formula, symmetry, functional, remark, result
GaIn3P4, Pmn21, GGA-PBEsol, without LO-TO splitting, highest phonon wavenumber at q = 0 (without LO–TO splitting) 356 1/cm
NbSi4C5, P3m1, PET-OMat-S (machine-learned potential), -, VRH shear modulus G 106.7 GPa; polycrystalline Young's modulus (Hill) 271.3 GPa; single-crystal elastic constant C11 400.3 GPa; single-crystal elastic constant C12 90.16 GPa; single-crystal elastic constant C13 87.42 GPa; single-crystal elastic constant C33 447.9 GPa